Compound, Symmetry, System, Method, Remark, Result
AlBN2, "P-4m2, No. 115", -, GLLB-SC, doubtful, hole eff. mass (directional harmonic avg.) 0.950 m₀
Hf2Te3OCl4, "Cm, No. 8", -, r2SCAN-L, -, hole eff. mass (directional harmonic avg.) 1.975 m₀
α-tetrathiafulvalene (C6H4S4), P21/c, "+1.5% biaxial strain in the (001) plane, other dimensions held", r2SCAN+D3(BJ), -, hole eff. mass (directional harmonic avg.) 2.277 m₀
C4H12Sn, "Pnma, No. 62", -, rVV10, doubtful, hole eff. mass (directional harmonic avg.) 4.887 m₀
Pb2Cd2SnSe5, P-1, at 4 GPa, revTPSS, -, hole eff. mass (directional harmonic avg.) 0.335 m₀
CuBaTeF, "P4/nmm, No. 129", with the lattice vectors of BaCuSeF, GGA-PBEsol, -, hole eff. mass (directional harmonic avg.) 0.395 m₀
Sn2ZrSe6, "P-3m1, No. 164", -, LDA, -, hole eff. mass (directional harmonic avg.) 0.606 m₀
HfO2, "Pmn21, No. 31", -, HSE, doubtful, hole eff. mass (directional harmonic avg.) 2.910 m₀
Mg4SSe2Te, "C222, No. 21", under uniaxial strain of +0.8% in the [001] direction, GGA-PBEsol, -, hole eff. mass (directional harmonic avg.) 1.327 m₀; strain energy per atom 0.113 meV per atom; axial stress under uniaxial loading (tensile positive) 0.185 GPa
CuAuNa2Se2, "C2/m, No. 12", -, LDA, doubtful: the gap is so narrow that the bands may be inverted, hole eff. mass (directional harmonic avg.) 0.665 m₀
POF, "P21, No. 4", under uniaxial strain of +2.4% in the [001] direction, rVV10, doubtful, hole eff. mass (directional harmonic avg.) 1.212 m₀
C6H2F4O2, "P21/c, No. 14", "(010) biaxial strain, ε∥ = +3%, ε⊥ = 0", r2SCAN+D3(BJ), doubtful, hole eff. mass (directional harmonic avg.) 7.793 m₀
BaSiTe3, "C2/m, No. 12", -, EV93, doubtful, hole eff. mass (directional harmonic avg.) 0.552 m₀
orthorhombic AgCNS, "Pnnm, No. 58", under uniaxial strain of -1% in the [001] direction, GGA-PBEsol, -, hole eff. mass (directional harmonic avg.) 0.787 m₀; strain energy per atom 0.134 meV per atom; axial stress under uniaxial loading (tensile positive) -0.146 GPa
SrO, Pm-3m, -, GGA-PBEsol, doubtful, hole eff. mass (directional harmonic avg.) 0.737 m₀
Cd2GeSe4, "I-42m, No. 121", -, TASK, -, hole eff. mass (directional harmonic avg.) 0.810 m₀
SnAlAgTe4, "I-4, No. 82", -, r²SCAN, -, hole eff. mass (directional harmonic avg.) 0.265 m₀
CdPbSn4Se6, "C2/m, No. 12", -, r²SCAN, doubtful, hole eff. mass (directional harmonic avg.) 0.233 m₀
C18H16N2O4, "P-1, No. 2", under 1.5 GPa pressure, EV93, doubtful, hole eff. mass (directional harmonic avg.) 7.083 m₀
BeRb4AsP, "R3m, No. 160", -, GGA-PBEsol, -, hole eff. mass (directional harmonic avg.) 1.664 m₀
Pb3O4, Pbam, "+1% uniaxial strain along [100], other dimensions held", GGA-PBEsol, -, hole eff. mass (directional harmonic avg.) 0.460 m₀; strain energy per atom 0.301 meV per atom; axial stress under uniaxial loading (tensile positive) 0.558 GPa
Zr2SrBaO6, "Pmma, No. 51", "ordering with Pmma symmetry, 67% of pairs unlike", LAK, doubtful, hole eff. mass (directional harmonic avg.) 4.303 m₀
LiTiRhGe, F-43m, -, r²SCAN, doubtful, hole eff. mass (directional harmonic avg.) 0.878 m₀
Cs4HClBr2, P2/m, -, r2SCAN-L, doubtful, hole eff. mass (directional harmonic avg.) 4.042 m₀
C18H10Cl2, "P-1, No. 2", under 4 GPa pressure, rev-vdW-DF2, -, hole eff. mass (directional harmonic avg.) 1.940 m₀
C2N2Se3, "Pnma, No. 62", under 1 GPa pressure, r2SCAN+D3(BJ), doubtful, hole eff. mass (directional harmonic avg.) 1.253 m₀
Zn3Pb3Se4Te2, "P3m1, No. 156", -, AM05, -, hole eff. mass (directional harmonic avg.) 0.340 m₀
Zn4Be3S5Se2, "R3m, No. 160", strained +6.75% in shear between [1-100] and [0001], GGA-PBEsol, -, hole eff. mass (directional harmonic avg.) 0.503 m₀; strain energy per atom 8.835 meV per atom; shear stress σs 2.330 GPa
Hf2InCuO6, "R3, No. 146", -, TM, doubtful, hole eff. mass (directional harmonic avg.) 4.543 m₀
Pt3Ti3Ge2Si, "Imm2, No. 44", "(001) biaxial strain, ε = +0.8%", r²SCAN, -, hole eff. mass (directional harmonic avg.) 0.665 m₀; strain energy per atom 1.340 meV per atom; mean biaxial stress (tension positive) 1.646 GPa
SnMgN2, "R-3m, No. 166", -, mTASK, -, hole eff. mass (directional harmonic avg.) 0.895 m₀
CsHBr2, I4/mcm, +2.25% shear strain between [110] and [001], r²SCAN, doubtful, hole eff. mass (directional harmonic avg.) 1.300 m₀